Calculated properties

Calculations on trigonal AuRhTeO6 in P-31c with r2SCAN yield a gold electric field gradient (V_zz) of 0.23 ×10²¹ V/m², an EFG asymmetry parameter η at the Au site of 0.00, a magnitude of the Au quadrupole coupling constant of 3.10 MHz and a maximum gold nuclear quadrupole resonance (NQR) frequency of 1.55 MHz. With r2SCAN, we obtain for tetragonal NbPd3Pt4 in I4/mmm a platinum electric field gradient (V_zz) of -6.93 ×10²¹ V/m² and an EFG asymmetry parameter η at the Pt site of 0.09. Calculations on monoclinic RbPdAuCl6 in Cm with r2SCAN+rVV10 yield a gold electric field gradient (V_zz) of 4.84 ×10²¹ V/m² and an EFG asymmetry parameter η at the Au site of 0.69. With r2SCAN+rVV10, we obtain for Tl2HgPaBr6 in P1 a mercury electric field gradient (V_zz) of -5.95 ×10²¹ V/m², an EFG asymmetry parameter η at the Hg site of 0.11, a magnitude of the Hg quadrupole coupling constant of 55.7 MHz and a maximum mercury nuclear quadrupole resonance (NQR) frequency of 27.9 MHz. Calculations on monoclinic Ir2ZnAl8 in C2/m with r2SCAN yield an iridium electric field gradient (V_zz) of 6.88 ×10²¹ V/m², an EFG asymmetry parameter η at the Ir site of 0.37, a magnitude of the Ir quadrupole coupling constant of 136 MHz and a maximum iridium nuclear quadrupole resonance (NQR) frequency of 69.4 MHz. With r2SCAN, we obtain for rhombohedral Ba2Pt6GaAl in R-3m a platinum electric field gradient (V_zz) of 27.8 ×10²¹ V/m² and an EFG asymmetry parameter η at the Pt site of 0.77. Calculations on Ba6Au2Zn in Fmmm with r2SCAN+rVV10 yield a gold electric field gradient (V_zz) of 5.29 ×10²¹ V/m², an EFG asymmetry parameter η at the Au site of 0.11, a magnitude of the Au quadrupole coupling constant of 70.0 MHz and a maximum gold nuclear quadrupole resonance (NQR) frequency of 35.1 MHz. With r2SCAN+rVV10, we obtain for orthorhombic Ca2GaBiSb in Pmmn a calcium electric field gradient (V_zz) of 0.72 ×10²¹ V/m², an EFG asymmetry parameter η at the Ca site of 0.49, a magnitude of the Ca quadrupole coupling constant of 0.712 MHz, a maximum calcium nuclear quadrupole resonance (NQR) frequency of 0.149 MHz, a bismuth electric field gradient (V_zz) of -51.6 ×10²¹ V/m² and an EFG asymmetry parameter η at the Bi site of 0.07. With r2SCAN, we obtain for MoPd2Pt in I4/mmm a platinum electric field gradient (V_zz) of -9.81 ×10²¹ V/m² and an EFG asymmetry parameter η at the Pt site of 0.00. Calculations on Ni14PtSn in Amm2 with r2SCAN yield a platinum electric field gradient (V_zz) of -8.56 ×10²¹ V/m² and an EFG asymmetry parameter η at the Pt site of 0.52. With r2SCAN, we obtain for trigonal SrCaPt2Zn2 in P-3m1 a platinum electric field gradient (V_zz) of 15.7 ×10²¹ V/m² and an EFG asymmetry parameter η at the Pt site of 0.00. Calculations on trigonal HgNpVI6 in P312 with r2SCAN+U+rVV10 yield a mercury electric field gradient (V_zz) of -3.32 ×10²¹ V/m², an EFG asymmetry parameter η at the Hg site of 0.00, a magnitude of the Hg quadrupole coupling constant of 31.1 MHz and a maximum mercury nuclear quadrupole resonance (NQR) frequency of 15.5 MHz. With r2SCAN, we obtain for orthorhombic VRh2Pt in Amm2 a platinum electric field gradient (V_zz) of 3.98 ×10²¹ V/m² and an EFG asymmetry parameter η at the Pt site of 0.59. Calculations on trigonal RbHgRhF6 in P312 with r2SCAN yield a mercury electric field gradient (V_zz) of 16.5 ×10²¹ V/m² and an EFG asymmetry parameter η at the Hg site of 0.00. Calculations on triclinic CsAg2IrCl8 in P-1 with r2SCAN+rVV10 yield a silver electric field gradient (V_zz) of 1.11 ×10²¹ V/m² and an EFG asymmetry parameter η at the Ag site of 0.98. Calculations on monoclinic CsRb2HgF6 in P21/c with r2SCAN yield a mercury electric field gradient (V_zz) of -19.9 ×10²¹ V/m², an EFG asymmetry parameter η at the Hg site of 0.07, a magnitude of the Hg quadrupole coupling constant of 187 MHz and a maximum mercury nuclear quadrupole resonance (NQR) frequency of 93.4 MHz.